compound; symmetry; system; measured; functional; remark; result
BaMg5Al2; Immm; Zn substituting for Al, 1 in 16; -; hybrid DFT (HSE06); -; substitutional energy 0.0 eV
CaIn2PbBr6; R3; -; -; DFT-LDA; -; harmonic mean of the directional hole effective masses 2.384 m_e
La3Pt2CuIn3; P-62m; -; -; hybrid DFT (HSE06); -; cell volume per atom 24 A^3/atom
V9Mo2; C2/m; (110) surface, 4.0 Å film; -; hybrid DFT (HSE06); -; E_vac − E_F 3.9 eV
BaAu3Si; P21/m; Pb_Si, sublattice concentration 1/6; -; DFT (PBEsol); -; density of states N(E) averaged over approximately E_F ± 0.4 eV 0.365 states/eV per atom
CoAl3; P63/mmc; neutral V_Co, 32-atom simulation cell, Al-rich chemical potentials; -; PET-OMAD-S (machine-learned potential); -; defect formation enthalpy ΔH_f 1.3 eV
Nb5Sn(100) surface; Cmmm; t_film = 4.6 Å; -; HSE03; -; E_vac − E_F 4.5 eV
WMoS2Se2; C2/m; two-dimensional (2D) nanosheet, 1 ML; -; rVV10; doubtful; ionization potential 5.3 eV
Y2Hf2N3; C2/m; -; -; SevenNet-0 (machine-learned potential); -; lowest optical phonon frequency at Γ (imaginary shown as negative) 84.20 1/cm
Ag2Al(110) surface; P4/nmm; t_film = 8.1 Å; -; PET-OMAD-S (machine-learned potential); -; surface energy 1.1 J m-2
luzonite Cu3AsS4; -; Pb_Cu (site 1 of 2), sublattice concentration 1/15; -; DFT (r2SCAN); -; density of states N(E) averaged over approximately E_F ± 0.4 eV 0.212 states/eV per atom
Fe2Pt5Ni5; C2/m; neutral V_Pt (next to 8 Ni and 4 Pt), 36-site supercell, all Δμ = 0 relative to the elemental phases; -; DFT (r2SCAN); -; defect formation enthalpy ΔH_f 1.6 eV
YAu4Sn(110) surface; P4/mmm; t_film = 10.3 Å; -; HSEsol; -; calculated E_g 0.0 eV
Ca5In2; C2/c; neutral In_i, 28-atom simulation cell, In-rich chemical potentials; -; PET-OMat-S (machine-learned potential); -; defect formation enthalpy ΔH_f -0.3 eV
AuO; I41/a; (110) surface, 9.6 Å film; -; MS0; -; electron affinity χ 6.1 eV
Ag2ClBr; Fmm2; (100) surface, 5.6 Å film; -; DFT (PBEsol); -; electron affinity χ 4.1 eV
Au3In4Sb2; Immm; (010) surface, 9.4 Å film; -; r²SCAN+SOC; -; E_vac − E_F 4.5 eV
Hf2ZrS4Te2; P3m1; neutral V_Zr, calculated in a cell of 36 atoms; -; r²SCAN+D3(BJ); -; density of states N(E) averaged over approximately E_F ± 0.4 eV 0.185 states/eV per atom
CdHg3ZnTe5; Imm2; -; -; DFT (r2SCAN); -; ΔH_f -0.3 eV atom⁻¹
Ca2HfIr3(10-10) surface; P63/mmc; t_film = 4.9 Å; -; DFT (r2SCAN); -; density of states N(E) averaged over approximately E_F ± 0.2 eV 0.748 states/eV per atom
MgHgS2(110) surface; Pmc21; t_film = 10.6 Å; -; HSEsol; -; electron affinity χ 4.1 eV
RaO; Fm-3m; Y replacing Ra, 1 out of 16; -; DFT (r2SCAN); doubtful: the moment doesn't fit the electron count, so bands are partly filled on this k-mesh; "net μ_spin per cell 0.773 μB; highest spin magnetic moment among all atomic sites 0.026 μB"
ScAg3As2O7N; Cm; close pair; -; hybrid DFT (HSE06); -; "length of lattice vector a 16.20 Å; b 5.805 Å; lattice parameter c 9.212 Å; minimum N–N separation 2.800 Å"
andalusite (Al2SiO5); -; Ni_Al (6-fold site), sublattice concentration 1/8; undoped Al2SiO5 (andalusite, Pnnm): band gap = 9.2 eV (300 K, normal-incidence specular reflectance); HISS; -; "calculated largest energy gap near the Fermi level 3.850 eV; calculated gap between the highest occupied and lowest unoccupied levels 3.850 eV; net μ_spin per cell 1 μB; highest spin magnetic moment among all atomic sites 0.926 μB"
ScRuGa; P-62m; neutral V_Ga (next to 6 Ru and 3 Sc), calculated in a cell of 27 atoms; -; HISS; -; density of states N(E) averaged over approximately E_F ± 0.4 eV 0.398 states/eV per atom
LiGaSi2O6; C2/c; Bi substituting for Si, 1 in 8; -; SOGGA; -; "net μ_spin per cell 1 μB; highest spin magnetic moment among all atomic sites 0.214 μB"
La4RuAu; C2/c; (001) surface, 12.2 Å film; -; r²SCAN+SOC; -; calculated E_g 0.0 eV
Ge2Si; P-3m1; P substituting for Si (next to 3 Ge and 1 Si), 1 in 12; -; hybrid DFT (HSE06); -; "calculated largest energy gap near the Fermi level 0.667 eV; calculated gap between the highest occupied and lowest unoccupied levels 0.000 eV"
alpha-NaAlH4(101) surface; -; t_film = 4.5 Å; -; hybrid DFT (HSE06); -; "slab thickness between the outermost nuclei 4.263 Å; minimum atomic pair distance r_min 1.621 Å"
BeZnSn2As4; I-42m; neutral V_Zn, calculated in a cell of 32 atoms; -; hybrid DFT (HSE06); -; "calculated largest energy gap near the Fermi level 0.567 eV; calculated gap between the highest occupied and lowest unoccupied levels 0.000 eV"
KRuPb2O6(010) surface; P21/c; t_film = 9.4 Å; -; hybrid DFT (HSE06); doubtful: it includes the strain energy of another functional's geometry; surface energy 0.1 J m-2
HfRhGe; P31m; Ga_Ge (next to 3 Hf and 6 Rh), sublattice concentration 1/9; -; PET-OMAD-S (machine-learned potential); -; substitutional energy 0.1 eV